crystal	symmetry	case	functional	remark	calculated band gap [eV]	expt.
TaRhGa	Pnma, #62	-	vdW-DF	-	0.0	-
PuAl₃	R3̄m, #166	uniaxially strained by +3.6% along [112̄0]	HSE06	not the ground state	0.0	-
Sn₄TiS₄Se₆	P3m1, #156	-	LDA	-	0.3	-
SrNiGa₆	P4/mmm, #123	-	HSEsol	-	0.0	-
Ba₂Pd₂SeS₃	Pm, #6	-	HSE12	-	1.7	-
B8 BeSe	-	-	HSE06	-	1.1	BeSe (F-43m): band gap 4.2 eV
Ge2Sn2STe3	P4/mmm	-	HSE06	-	0.0	-
Pb3MgS4	Cmmm	-	LMBJ	-	0.9	-
BaFeCoP2	F222	-	HISS	-	0.0	-
ZnSnCl₆	R3̄, #148	-	HSE06	-	3.2	-
FeBi2PbO6	R3	R3 order with 29% unlike pairs	r²SCAN	-	0.0	-
LuCuCdAs₂	P3m1, #156	keeping the LuCuZnAs₂ lattice	r²SCAN+D3(BJ)	-	0.2	-
Mo₃Si₅Ge	C2, #5	-	HSE12	-	0.7	-
monoclinic LaTaO₄	-	-	r²SCAN	-	3.9	-
FeBi₂O₆	Pnnm, #58	20 GPa	PBEsol+DMFT	-	0.0	-
Ta6NiPt	Pm-3	-	HISS+SOC	-	0.0	-